DFT results

C8MoSi3Ta4 (P3m1, no. 156), Ge-for-C substitution (site 4 of 8), 1 in every 24 substituted; PET-OMat-S (machine-learned potential); substitution energy E_sub 0.54 eV